Sc2BiO (scandium bismuth oxide) (space group P4/nmm, tetragonal) by SevenNet-l3i5 (machine-learned potential) -> formation energy -1.8 eV atom⁻¹
Al2S2Se (space group I4_1md, tetragonal), neutral sulfur vacancy (VS), 40-atom host supercell by LDA -> calculated largest gap near E_F 2.022 eV, calculated electronic gap between occupied and empty levels 2.022 eV
In6Te2Se3S (space group P3m1, trigonal), tin atom occupying an indium lattice site (SnIn) (site 6 of 6), substitution level 1/18 by r2SCAN+D3(BJ) -> substitution energy 1.3 eV
Hf2Fe3Sn intermetallic (space group P6_3/mmc, hexagonal), neutral tin on the hafnium site (SnHf), 36-atom simulation cell, with respect to the elemental phases by MS-PBEl (remark: doubtful: it includes the strain energy of another functional's geometry) -> energy of formation 0.9 eV
Hf4Ni3P8 (hafnium nickel phosphide) (space group P-4m2, tetragonal), tellurium atom occupying a phosphorus lattice site (TeP) (site 3 of 4), Te doping level: 6.25% by HSE -> N(E) within ~0.4 eV of E_F 0.270 states/eV per atom
Fe6AlGe (iron aluminum germanide) (space group P-6m2, hexagonal), neutral iron vacancy (VFe) (site 1 of 2), 24-atom simulation cell, with respect to the elemental phases by SevenNet-0 (machine-learned potential) -> energy of formation 1.1 eV
Mg4CuZn intermetallic, thin (100)-oriented layer, ~13 Å thick by PBEsol+D3(BJ) -> WF 3.5 eV
GaAl4P4As (space group Imm2), (010) surface, 9.7 Å film by TPSS -> electron affinity (EA) 4.5 eV